First-principles data

Calculations on cleavage fracture on a (001) plane decorated with Cr_Mo substitutional defects in MoSi2 (moly disilicide) (space group I4/mmm, No. 139) (C11b structure, 2.44 Cr per nm² or 1 per 4 primitive cells of the plane, charge-neutral cell, cleaved between atomic planes 1.33 Å apart, Si-terminated on both sides) with r²SCAN+rVV10 on r²SCAN geometries (remark: not checked against measurements) yield a rigid ΔW_sep per Cr atom (doped minus pure crystal) of -0.12 eV, a maximum traction under rigid separation (estimated at the r2SCAN peak-traction opening) of 35.9 GPa and a relative change in cohesive strength vs. the pure crystal (estimated at the r2SCAN peak-stress separation) of -1.3 %.
With PBEsol on rescaled r²SCAN geometries, we obtain for cleavage fracture on a (0001) plane decorated with Cr_Ru substitutional defects in Ru (elemental ruthenium) (space group P63/mmc, No. 194) (Γ_Cr = 3.95 nm⁻² (1 per 4 primitive 2D cells), cell charge q = 0, cleaved between atomic planes spaced by 2.13 Å) (remark: not checked against measurements; may be of another magnetic state) a rigid ΔW_sep per Cr atom (doped minus pure crystal) of 0.14 eV, a maximum traction under rigid separation (estimated at the r2SCAN peak-traction opening) of 42.1 GPa and a relative change in cohesive strength vs. the pure crystal (estimated at the r2SCAN peak-stress separation) of 0.0 %.
Calculations on cleavage fracture on a (100) plane decorated with Cr_Ti substitutional defects in TiN (titanium(III) nitride) (space group Fm-3m, No. 225) (Cr at 2.79 atoms per nm² = 1 per 4 primitive cells of the plane, no net charge, fracture between atomic planes spaced 2.12 Å, Ti+N-terminated on both sides) with PBEsol on rescaled r²SCAN geometries (remark: not checked against measurements) yield a rigid ΔW_sep per Cr atom (doped minus pure crystal) of -0.30 eV, a maximum traction under rigid separation (estimated at the r2SCAN peak-traction opening) of 33.5 GPa and a relative change in cohesive strength vs. the pure crystal (estimated at the r2SCAN peak-stress separation) of -0.2 %.